crystal	space group	case	functional	remark	CBM depth below vacuum [eV]
W<sub>2</sub>S<sub>3</sub>Se	Cm	2D sheet, 2-layer slab	DFT (PBEsol)	doubtful	4.25